DFT results

* KCuSe (space group P63/mmc), point defect Br_Se, 1 out of 8: HSE06 hybrid DFT (remark: doubtful) computed largest energy gap near the Fermi level 0.832 eV
* α-arsenic triselenide, point defect Sb_Se (site 2 of 3), 1 out of 24: HSE06+SOC computed largest energy gap near the Fermi level 1.081 eV, computed energy of the lowest unoccupied state relative to the highest occupied state 1.081 eV, net magnetic moment of the simulation cell (spin only) 0.978 μB, maximum spin magnetic moment on a single atom 0.485 μB, maximum on-site orbital magnetic moment (absolute value) 0.017 μB; vs observed: undoped As2Se3 (P21/c): band gap 2.1 eV (crystalline)
* Zr6ZnSb2 (space group P31m), point defect V_Zr⁰ (11-fold site), supercell size: 27 atoms: HSE06 hybrid DFT DOS near EF (about ±0.4 eV) 0.627 states/eV per atom
* In5Al2SiSb6 (space group P1), far configuration: HSE06 hybrid DFT computed largest energy gap near the Fermi level 0.869 eV, computed energy of the lowest unoccupied state relative to the highest occupied state 0.000 eV